Computed values

According to unimolecular rate theory on ωB97M(2)//PBE0-D3(BJ), gaseous PtI2 (10 Pa in 100 Pa N₂) (remark: the same calculation in ωB97M-V missed its lab check on main-group rates; spin-orbit coupling is treated only roughly; the program warned about an electronic state) has a decadic logarithm of the maximum total rate coefficient for single-step unimolecular decomposition in s⁻¹ at 100 °C of -21.7, a decadic logarithm of the maximum total rate coefficient for single-step unimolecular decomposition in s⁻¹ at 200 °C of -15.0, a decadic logarithm of the maximum total rate coefficient for single-step unimolecular decomposition in s⁻¹ at 300 °C of -10.7, a decadic logarithm of the maximum total rate coefficient for single-step unimolecular decomposition in s⁻¹ at 400 °C of -7.7 and a lower bound on the temperature at which the total one-step unimolecular decomposition rate reaches 0.01 s⁻¹ of 745 °C. At the unimolecular rate theory on ωB97M(2)//PBE0-D3(BJ) level, gaseous WO2Cl (10 Pa in 100 Pa of N2) (remark: the same calculation in ωB97M-V missed its lab check on main-group rates) shows a decadic logarithm of the maximum total rate coefficient for single-step unimolecular decomposition in s⁻¹ at 100 °C of -51.3, a decadic logarithm of the maximum total rate coefficient for single-step unimolecular decomposition in s⁻¹ at 200 °C of -37.8, a decadic logarithm of the maximum total rate coefficient for single-step unimolecular decomposition in s⁻¹ at 300 °C of -29.0 and a decadic logarithm of the maximum total rate coefficient for single-step unimolecular decomposition in s⁻¹ at 400 °C of -22.9. According to unimolecular rate theory on r2SCAN-D4//PBE0-D3(BJ), gaseous Al(CH3)2F (10 Pa in 100 Pa of N2) (remark: the same calculation in ωB97M-V missed its lab check on main-group rates) has a decadic logarithm of the maximum total rate coefficient for single-step unimolecular decomposition in s⁻¹ at 100 °C of -27.3, a decadic logarithm of the maximum total rate coefficient for single-step unimolecular decomposition in s⁻¹ at 200 °C of -17.7, a decadic logarithm of the maximum total rate coefficient for single-step unimolecular decomposition in s⁻¹ at 300 °C of -11.5, a decadic logarithm of the maximum total rate coefficient for single-step unimolecular decomposition in s⁻¹ at 400 °C of -7.1 and a lower bound on the temperature at which the total one-step unimolecular decomposition rate reaches 0.01 s⁻¹ of 580 °C. According to unimolecular rate theory on ωB97M-V//PBE0-D3(BJ), gaseous Co(CO)3(NO) (10 Pa in 100 Pa N₂) (remark: this method missed its lab check on main-group rates; spin-contaminated) has a decadic logarithm of the maximum total rate coefficient for single-step unimolecular decomposition in s⁻¹ at 100 °C of 0.6, a decadic logarithm of the maximum total rate coefficient for single-step unimolecular decomposition in s⁻¹ at 200 °C of 3.1, a decadic logarithm of the maximum total rate coefficient for single-step unimolecular decomposition in s⁻¹ at 300 °C of 4.5, a decadic logarithm of the maximum total rate coefficient for single-step unimolecular decomposition in s⁻¹ at 400 °C of 5.4 and a lower bound on the temperature at which the total one-step unimolecular decomposition rate reaches 0.01 s⁻¹ of 40 °C. At the unimolecular rate theory on ωB97M-V//PBE0-D3(BJ) level, gaseous MoOI3 (10 Pa in 100 Pa of N2) (remark: this method missed its lab check on main-group rates; unsure, as CCSD(T) disagrees) shows a decadic logarithm of the maximum total rate coefficient for single-step unimolecular decomposition in s⁻¹ at 100 °C of -9.7, a decadic logarithm of the maximum total rate coefficient for single-step unimolecular decomposition in s⁻¹ at 200 °C of -5.0, a decadic logarithm of the maximum total rate coefficient for single-step unimolecular decomposition in s⁻¹ at 300 °C of -2.1, a decadic logarithm of the maximum total rate coefficient for single-step unimolecular decomposition in s⁻¹ at 400 °C of -0.1 and a lower bound on the temperature at which the total one-step unimolecular decomposition rate reaches 0.01 s⁻¹ of 305 °C. At the unimolecular rate theory on CCSD(T)//PBE0-D3(BJ) level, gaseous CH3NHCH2CH2N(CH3)CH3 (10 Pa in 100 Pa N₂) (remark: the same calculation in ωB97M-V missed its lab check on main-group rates) shows a decadic logarithm of the maximum total rate coefficient for single-step unimolecular decomposition in s⁻¹ at 100 °C of -22.1, a decadic logarithm of the maximum total rate coefficient for single-step unimolecular decomposition in s⁻¹ at 200 °C of -13.0, a decadic logarithm of the maximum total rate coefficient for single-step unimolecular decomposition in s⁻¹ at 300 °C of -7.1, a decadic logarithm of the maximum total rate coefficient for single-step unimolecular decomposition in s⁻¹ at 400 °C of -2.9 and a lower bound on the temperature at which the total one-step unimolecular decomposition rate reaches 0.01 s⁻¹ of 425 °C. At the unimolecular rate theory on r2SCAN-D4//PBE0-D3(BJ) level, gaseous RuCl2(CO)3 (10 Pa in 100 Pa N₂) (remark: the same calculation in ωB97M-V missed its lab check on main-group rates; faster routes may be missing) shows a decadic logarithm of the maximum total rate coefficient for single-step unimolecular decomposition in s⁻¹ at 100 °C of 6.7, a decadic logarithm of the maximum total rate coefficient for single-step unimolecular decomposition in s⁻¹ at 200 °C of 6.8, a decadic logarithm of the maximum total rate coefficient for single-step unimolecular decomposition in s⁻¹ at 300 °C of 6.8 and a decadic logarithm of the maximum total rate coefficient for single-step unimolecular decomposition in s⁻¹ at 400 °C of 6.2. At the unimolecular rate theory on ωB97M-V//PBE0-D3(BJ) level, gaseous CH3N(CH3)CHCHN(CH3)CH3 (10 Pa in 100 Pa N₂) (remark: this method missed its lab check on main-group rates; faster routes may be missing) shows a decadic logarithm of the maximum total rate coefficient for single-step unimolecular decomposition in s⁻¹ at 100 °C of -14.1, a decadic logarithm of the maximum total rate coefficient for single-step unimolecular decomposition in s⁻¹ at 200 °C of -6.9, a decadic logarithm of the maximum total rate coefficient for single-step unimolecular decomposition in s⁻¹ at 300 °C of -2.2, a decadic logarithm of the maximum total rate coefficient for single-step unimolecular decomposition in s⁻¹ at 400 °C of 1.0 and a lower bound on the temperature at which the total one-step unimolecular decomposition rate reaches 0.01 s⁻¹ of 305 °C. At the unimolecular rate theory on r2SCAN-D4//PBE0-D3(BJ) level, gaseous Ir(EtCp)(chd) (10 Pa in 100 Pa of N2, chd: 1,3-cyclohexadiene) (remark: the same calculation in ωB97M-V missed its lab check on main-group rates; faster routes may be missing) shows a decadic logarithm of the maximum total rate coefficient for single-step unimolecular decomposition in s⁻¹ at 100 °C of -22.4, a decadic logarithm of the maximum total rate coefficient for single-step unimolecular decomposition in s⁻¹ at 200 °C of -13.6, a decadic logarithm of the maximum total rate coefficient for single-step unimolecular decomposition in s⁻¹ at 300 °C of -7.8, a decadic logarithm of the maximum total rate coefficient for single-step unimolecular decomposition in s⁻¹ at 400 °C of -3.8 and a lower bound on the temperature at which the total one-step unimolecular decomposition rate reaches 0.01 s⁻¹ of 455 °C. At the unimolecular rate theory on PBE0-D3(BJ) level, gaseous HfF3 (10 Pa in 100 Pa N₂) (remark: the same calculation in ωB97M-V missed its lab check on main-group rates) shows a decadic logarithm of the maximum total rate coefficient for single-step unimolecular decomposition in s⁻¹ at 100 °C of -75.6, a decadic logarithm of the maximum total rate coefficient for single-step unimolecular decomposition in s⁻¹ at 200 °C of -56.8, a decadic logarithm of the maximum total rate coefficient for single-step unimolecular decomposition in s⁻¹ at 300 °C of -44.6 and a decadic logarithm of the maximum total rate coefficient for single-step unimolecular decomposition in s⁻¹ at 400 °C of -36.1. According to unimolecular rate theory on ωB97M-V//PBE0-D3(BJ), gaseous WOF (10 Pa in 100 Pa of N2) (remark: this method missed its lab check on main-group rates; spin-orbit coupling is treated only roughly; a ground state's spin is unsure) has a decadic logarithm of the maximum total rate coefficient for single-step unimolecular decomposition in s⁻¹ at 100 °C of -68.4, a decadic logarithm of the maximum total rate coefficient for single-step unimolecular decomposition in s⁻¹ at 200 °C of -51.9, a decadic logarithm of the maximum total rate coefficient for single-step unimolecular decomposition in s⁻¹ at 300 °C of -41.2 and a decadic logarithm of the maximum total rate coefficient for single-step unimolecular decomposition in s⁻¹ at 400 °C of -33.7. According to unimolecular rate theory on CCSD(T)//PBE0-D3(BJ), gaseous CH2CHCHCCH2 (10 Pa in 100 Pa N₂) (remark: the same calculation in ωB97M-V missed its lab check on main-group rates; faster routes may be missing) has a decadic logarithm of the maximum total rate coefficient for single-step unimolecular decomposition in s⁻¹ at 100 °C of -32.2, a decadic logarithm of the maximum total rate coefficient for single-step unimolecular decomposition in s⁻¹ at 200 °C of -21.8, a decadic logarithm of the maximum total rate coefficient for single-step unimolecular decomposition in s⁻¹ at 300 °C of -14.9, a decadic logarithm of the maximum total rate coefficient for single-step unimolecular decomposition in s⁻¹ at 400 °C of -10.1 and a lower bound on the temperature at which the total one-step unimolecular decomposition rate reaches 0.01 s⁻¹ of 680 °C. At the unimolecular rate theory on CCSD(T)//PBE0-D3(BJ) level, gaseous Al(CH3)I2 (10 Pa in 100 Pa N₂) (remark: the same calculation in ωB97M-V missed its lab check on main-group rates) shows a decadic logarithm of the maximum total rate coefficient for single-step unimolecular decomposition in s⁻¹ at 100 °C of -28.4, a decadic logarithm of the maximum total rate coefficient for single-step unimolecular decomposition in s⁻¹ at 200 °C of -18.8, a decadic logarithm of the maximum total rate coefficient for single-step unimolecular decomposition in s⁻¹ at 300 °C of -12.7, a decadic logarithm of the maximum total rate coefficient for single-step unimolecular decomposition in s⁻¹ at 400 °C of -8.5 and a lower bound on the temperature at which the total one-step unimolecular decomposition rate reaches 0.01 s⁻¹ of 680 °C. According to unimolecular rate theory on ωB97M-V//PBE0-D3(BJ), gaseous WOI (10 Pa in 100 Pa N₂) (remark: this method missed its lab check on main-group rates; spin-orbit coupling is treated only roughly; a ground state's spin is unsure) has a decadic logarithm of the maximum total rate coefficient for single-step unimolecular decomposition in s⁻¹ at 100 °C of -29.9, a decadic logarithm of the maximum total rate coefficient for single-step unimolecular decomposition in s⁻¹ at 200 °C of -21.6, a decadic logarithm of the maximum total rate coefficient for single-step unimolecular decomposition in s⁻¹ at 300 °C of -16.3 and a decadic logarithm of the maximum total rate coefficient for single-step unimolecular decomposition in s⁻¹ at 400 °C of -12.6. At the unimolecular rate theory on r2SCAN-D4//PBE0-D3(BJ) level, gaseous Rh(CH2CHCHCH2)Cp (10 Pa in 100 Pa N₂) (remark: the same calculation in ωB97M-V missed its lab check on main-group rates; the fastest channel needs a change of spin, so may be far slower) shows a decadic logarithm of the maximum total rate coefficient for single-step unimolecular decomposition in s⁻¹ at 100 °C of -28.1, a decadic logarithm of the maximum total rate coefficient for single-step unimolecular decomposition in s⁻¹ at 200 °C of -17.8, a decadic logarithm of the maximum total rate coefficient for single-step unimolecular decomposition in s⁻¹ at 300 °C of -11.2, a decadic logarithm of the maximum total rate coefficient for single-step unimolecular decomposition in s⁻¹ at 400 °C of -6.5 and a lower bound on the temperature at which the total one-step unimolecular decomposition rate reaches 0.01 s⁻¹ of 540 °C. According to unimolecular rate theory on CCSD(T)//PBE0-D3(BJ), gaseous Al(hfac)I2 (10 Pa in 100 Pa of N2, hfac: hexafluoroacetylacetonate) (remark: the same calculation in ωB97M-V missed its lab check on main-group rates) has a decadic logarithm of the maximum total rate coefficient for single-step unimolecular decomposition in s⁻¹ at 100 °C of -21.7, a decadic logarithm of the maximum total rate coefficient for single-step unimolecular decomposition in s⁻¹ at 200 °C of -13.6, a decadic logarithm of the maximum total rate coefficient for single-step unimolecular decomposition in s⁻¹ at 300 °C of -8.3, a decadic logarithm of the maximum total rate coefficient for single-step unimolecular decomposition in s⁻¹ at 400 °C of -4.5 and a lower bound on the temperature at which the total one-step unimolecular decomposition rate reaches 0.01 s⁻¹ of 490 °C. At the unimolecular rate theory on CCSD(T)//PBE0-D3(BJ) level, gaseous AlI (10 Pa in 100 Pa N₂) (remark: the same calculation in ωB97M-V missed its lab check on main-group rates) shows a decadic logarithm of the maximum total rate coefficient for single-step unimolecular decomposition in s⁻¹ at 100 °C of -41.8, a decadic logarithm of the maximum total rate coefficient for single-step unimolecular decomposition in s⁻¹ at 200 °C of -31.5, a decadic logarithm of the maximum total rate coefficient for single-step unimolecular decomposition in s⁻¹ at 300 °C of -24.9 and a decadic logarithm of the maximum total rate coefficient for single-step unimolecular decomposition in s⁻¹ at 400 °C of -20.2. According to unimolecular rate theory on r2SCAN-D4//PBE0-D3(BJ), gaseous Al(acac)Cl2 (10 Pa in 100 Pa of N2, acac: acetylacetonate) (remark: the same calculation in ωB97M-V missed its lab check on main-group rates; faster routes may be missing) has a decadic logarithm of the maximum total rate coefficient for single-step unimolecular decomposition in s⁻¹ at 100 °C of -29.4, a decadic logarithm of the maximum total rate coefficient for single-step unimolecular decomposition in s⁻¹ at 200 °C of -18.7, a decadic logarithm of the maximum total rate coefficient for single-step unimolecular decomposition in s⁻¹ at 300 °C of -11.7, a decadic logarithm of the maximum total rate coefficient for single-step unimolecular decomposition in s⁻¹ at 400 °C of -6.9 and a lower bound on the temperature at which the total one-step unimolecular decomposition rate reaches 0.01 s⁻¹ of 600 °C. According to unimolecular rate theory on ωB97M(2)//PBE0-D3(BJ), gaseous CH3Cl (10 Pa in 100 Pa N₂) (remark: the same calculation in ωB97M-V missed its lab check on main-group rates) has a decadic logarithm of the maximum total rate coefficient for single-step unimolecular decomposition in s⁻¹ at 100 °C of -35.8, a decadic logarithm of the maximum total rate coefficient for single-step unimolecular decomposition in s⁻¹ at 200 °C of -25.6, a decadic logarithm of the maximum total rate coefficient for single-step unimolecular decomposition in s⁻¹ at 300 °C of -19.0 and a decadic logarithm of the maximum total rate coefficient for single-step unimolecular decomposition in s⁻¹ at 400 °C of -14.4. At the unimolecular rate theory on CCSD(T)//PBE0-D3(BJ) level, gaseous Ni(Me-amd)2 (10 Pa in 100 Pa of N2, Me-amd: N,N'-dimethylacetamidinate) (remark: the same calculation in ωB97M-V missed its lab check on main-group rates; the fastest channel needs a change of spin, so may be far slower) shows a decadic logarithm of the maximum total rate coefficient for single-step unimolecular decomposition in s⁻¹ at 100 °C of -15.6, a decadic logarithm of the maximum total rate coefficient for single-step unimolecular decomposition in s⁻¹ at 200 °C of -9.3, a decadic logarithm of the maximum total rate coefficient for single-step unimolecular decomposition in s⁻¹ at 300 °C of -5.1, a decadic logarithm of the maximum total rate coefficient for single-step unimolecular decomposition in s⁻¹ at 400 °C of -1.8 and a lower bound on the temperature at which the total one-step unimolecular decomposition rate reaches 0.01 s⁻¹ of 390 °C. At the unimolecular rate theory on PBE0-D3(BJ) level, gaseous CHCCHCCF2 (10 Pa in 100 Pa N₂) (remark: the same calculation in ωB97M-V missed its lab check on main-group rates; faster routes may be missing) shows a decadic logarithm of the maximum total rate coefficient for single-step unimolecular decomposition in s⁻¹ at 100 °C of -28.0, a decadic logarithm of the maximum total rate coefficient for single-step unimolecular decomposition in s⁻¹ at 200 °C of -18.5, a decadic logarithm of the maximum total rate coefficient for single-step unimolecular decomposition in s⁻¹ at 300 °C of -12.3, a decadic logarithm of the maximum total rate coefficient for single-step unimolecular decomposition in s⁻¹ at 400 °C of -7.9 and a lower bound on the temperature at which the total one-step unimolecular decomposition rate reaches 0.01 s⁻¹ of 610 °C. At the unimolecular rate theory on PBE0-D3(BJ) level, gaseous NH2CH2CH2NH2 (10 Pa in 100 Pa of N2) (remark: the same calculation in ωB97M-V missed its lab check on main-group rates) shows a decadic logarithm of the maximum total rate coefficient for single-step unimolecular decomposition in s⁻¹ at 100 °C of -22.4, a decadic logarithm of the maximum total rate coefficient for single-step unimolecular decomposition in s⁻¹ at 200 °C of -13.6, a decadic logarithm of the maximum total rate coefficient for single-step unimolecular decomposition in s⁻¹ at 300 °C of -8.0, a decadic logarithm of the maximum total rate coefficient for single-step unimolecular decomposition in s⁻¹ at 400 °C of -4.1 and a lower bound on the temperature at which the total one-step unimolecular decomposition rate reaches 0.01 s⁻¹ of 475 °C. At the unimolecular rate theory on ωB97M-V//PBE0-D3(BJ) level, gaseous Al(CH2CHCH2)(C2H5)2 (10 Pa in 100 Pa N₂) (remark: this method missed its lab check on main-group rates) shows a decadic logarithm of the maximum total rate coefficient for single-step unimolecular decomposition in s⁻¹ at 100 °C of -6.4, a decadic logarithm of the maximum total rate coefficient for single-step unimolecular decomposition in s⁻¹ at 200 °C of -2.3, a decadic logarithm of the maximum total rate coefficient for single-step unimolecular decomposition in s⁻¹ at 300 °C of 0.4, a decadic logarithm of the maximum total rate coefficient for single-step unimolecular decomposition in s⁻¹ at 400 °C of 2.2 and a lower bound on the temperature at which the total one-step unimolecular decomposition rate reaches 0.01 s⁻¹ of 210 °C. According to unimolecular rate theory on ωB97M(2)//PBE0-D3(BJ), gaseous HfBr4 (10 Pa in 100 Pa N₂) (remark: the same calculation in ωB97M-V missed its lab check on main-group rates) has a decadic logarithm of the maximum total rate coefficient for single-step unimolecular decomposition in s⁻¹ at 100 °C of -43.7, a decadic logarithm of the maximum total rate coefficient for single-step unimolecular decomposition in s⁻¹ at 200 °C of -30.9, a decadic logarithm of the maximum total rate coefficient for single-step unimolecular decomposition in s⁻¹ at 300 °C of -22.7 and a decadic logarithm of the maximum total rate coefficient for single-step unimolecular decomposition in s⁻¹ at 400 °C of -17.1.